gallium arsenide (GaAs), carbon incorporated on the arsenic sublattice next to an arsenic-site vacancy, charge -1, spin 1/2, about C1 symmetry, nucleus: As with 4 Ga at 2.44 to 2.51 Å, 2.48 Å from the atom with the most spin | DD-PBE0 on HSE06 geometries (remark: this charge is never the stable one; the isotropic part lacks core polarization) | Fermi contact hyperfine constant of ⁷⁵As: 114 MHz | ⁷⁵As anisotropic hyperfine constant b (A∥ = a + 2b): 17.5 MHz